First-principles data

## CdHg3Se2STe (Cm)
HSE12+SOC results
reciprocal of the direction-averaged inverse hole effective mass: 0.086 m₀
energy relative to the composition-weighted average of CdHg3Se3Te and CdHg3S3Te in their R3m forms: 2.520 meV atom⁻¹

## Au3Cu (Pm-3m), -3% uniaxial strain along [111]
PET-OMAD-S (machine-learned potential) results
strain-induced change in total energy: 5.267 meV atom⁻¹
uniaxial tensile stress (negative in compression): -3.622 GPa

## hexagonal AuCoS2 (P63/mmc)
M11-L results
average electron effective mass: 0.60 m₀

## monoclinic SbNS2F6 (C2/m), pressure: 3 GPa
optB88-vdW results
theoretical direct band gap: 2.372 eV

## tetragonal InGa2Sb3 (I-4m2), pressure: 2 GPa
r²SCAN results
mean atomic volume: 30 Å3/atom

## BeCdSe2 (P-4m2), on the lattice of BeZnSe2
PBEsol results
remark: without LO-TO splitting
highest-frequency Γ mode without LO–TO splitting: 535 1/cm

## monoclinic SbTe2 (C2/m), at the lattice parameters of AsTe2
BEEF-vdW results
electronic density of states near the Fermi level (within about 0.2 eV): 0.472 states/eV per atom

## rhombohedral CsKSe (R-3m)
HISS results
theoretical electronic band gap: 3.1 eV